Simulation summary

At the r2SCAN+U level, CaIn2CrF6 (space group Pmmn) shows an atomic volume of 16.7 Å3/atom.
According to r2SCAN+rVV10, Cl4 F1 Ga1 K2 (space group P4/mmm, tetragonal) has an atomic volume of 24.6 Å3/atom.
According to DFT-r2SCAN, B1 Mg1 Sc1 (space group P-3m1, trigonal) has an atomic volume of 16.7 Å3/atom.
At the DFT-r2SCAN level, Au1 Y4 Zn3 (space group P4/mmm, tetragonal) shows an atomic volume of 22.7 Å3/atom.
According to DFT-r2SCAN, As2 O7 Pb2 (space group C2/m, monoclinic) has an atomic volume of 16.5 Å3/atom.
According to r2SCAN+rVV10, Ac2 As6 Ca3 U1 (space group C2/m, monoclinic) has an atomic volume of 28.1 Å3/atom.
At the DFT-r2SCAN level, BaCaAu2Sn2 (space group P-3m1) shows an atomic volume of 27.2 Å3/atom.
According to DFT-r2SCAN, Ce2 H2 I1 P1 (space group P-3m1, trigonal) has an atomic volume of 20.8 Å3/atom.